Calculated properties

At the LAK on r2SCAN geometries level, an O atom (bonded to 3 Ga; 3.69 Å from the defect) at interstitial H (charge +1; as a hydroxyl; nearest metals Ga at 2.3 Å, Ga at 2.3 Å, Ga at 2.8 Å, Ga at 2.8 Å and Ga at 3.2 Å) in amorphous Ga2O3 (remark: such values missed their lab check; a learned potential made the glass) shows a C_Q(¹⁷O) of 4.58 MHz.